Calculated properties

crystal, system, method, remark, energy of adsorption (negative = exothermic) [eV]
Si2H6 on Mo(110) with 7.1 preadsorbed F atoms per nm², 1.12 nm² cell, rev-vdW-DF2, "this method missed its lab check on clean surfaces; the layer rearranges into a higher form than its reference, and a lower one may exist; an adsorbate has partly split; an adsorbed state may be short-lived; it may split as it lands", -3.55